First-principles data

Formula, Symmetry, Theory, Remark, Result
Sc5InN6, Pmmm, r²SCAN, -, hole mass (harmonic mean over directions) 0.423 m_e
RbMg₄P₂As, P4/mmm, GGA-PBEsol, -, hole mass (harmonic mean over directions) 0.868 m_e; shear modulus (Hill average) 14.61 GPa; Young's modulus (Hill average) 37.56 GPa; elastic constant C11 86.32 GPa; elastic constant C12 13.46 GPa
SrScAgTe₃, Cmcm, r²SCAN, -, hole mass (harmonic mean over directions) 0.310 m_e
Al₄S₂TeSe₃, P1, GGA-PBEsol, -, hole mass (harmonic mean over directions) 1.075 m_e; shear modulus (Hill average) 18.98 GPa; Young's modulus (Hill average) 46.73 GPa; highest zone-centre vibration of the computed cell 475.3 cm⁻¹; energy of mixing from Al2SSe2 and Al2STe2 in the Imm2 structure 9.209 meV/atom; Poisson's ratio (Hill average) 0.231
ZrGeO₄, I4₁/amd, GGA-PBEsol, -, hole mass (harmonic mean over directions) 2.344 m_e; shear modulus (Hill average) 84.41 GPa; Young's modulus (Hill average) 222.7 GPa; elastic constant C11 354.7 GPa; elastic constant C12 79.62 GPa
ZnAl₂SeTe₃, P1, TASK, doubtful, hole mass (harmonic mean over directions) 0.440 m_e
SrPbO3, I4/mcm, SCAN, -, hole mass (harmonic mean over directions) 0.568 m_e
Sc4NiPt3Sb4, P-43m, r²SCAN, -, hole mass (harmonic mean over directions) 0.241 m_e; shear modulus (Hill average) 62.82 GPa; Young's modulus (Hill average) 160.5 GPa; highest zone-centre vibration of the computed cell 266.5 cm⁻¹; energy of mixing from ScPtSb and ScNiSb in the F-43m structure 9.856 meV/atom; Poisson's ratio (Hill average) 0.278